Calculated properties

[Boltzmann equation in PET-MAD, on a structure that the potential relaxed and DFT didn't] CuCd2GaSe4 in I-42m, temperature: 300, grain: 20: mean phonon thermal conductivity κph at room temperature and 20 nm grain size from the Boltzmann transport equation with a machine-learned interatomic potential = 1.06 W/mK
[Boltzmann equation in PET-MAD, on a structure that the potential relaxed and DFT didn't] CaCo2O4 in Pnma, temperature: 300, grain: 20: mean phonon thermal conductivity κph at room temperature and 20 nm grain size from the Boltzmann transport equation with a machine-learned interatomic potential = 9.03 W/mK